Simulation summary

Compound	Space group	Theory	Total magnetic moment per atom [μB/atom]
CaZn2P2	P-3m1	r2SCAN+rVV10	0.00
Nb2O5	Fmm2	r²SCAN	0.00
NaAsSe2	Pm	r²SCAN	0.00
InHfBr3F2	Cm	r2SCAN+rVV10	0.00
Cs3BP2	C2/c	r2SCAN+rVV10	0.00
PtCdIn	P4/nmm	r²SCAN	0.00
RuAsTe	P21/c	r2SCAN+rVV10	0.00
V6Al2H3	R32	r²SCAN	0.00
L12 LaTl3	Pm-3m	r²SCAN	0.00
CuPSe	Cc	r²SCAN	0.00
LiHF2	R-3m	vdW-DF-cx	0.00
Li3Al2	P63/mmc	r2SCAN+rVV10	0.00